Calculated properties

Within r2SCAN+rVV10, the reaction O-BEt2* + NH3 → O-BEt(NH2)* + C2H6 (co-reactant's ligand exchange; following O-H* + BEt3 → O-BEt2* + C2H6; the grafted B is bonded to one O of the surface) on α-cristobalite SiO2(101) with 4.9 single silanols per nm² (1.63 nm² cell) (remark: this method missed its lab check on barriers) is found to have an activation barrier (from the adsorbed state) of 1.47 eV, a transition-state energy (relative to the separated reactants) of 0.58 eV and a reverse barrier (from the adsorbed products) of 1.77 eV.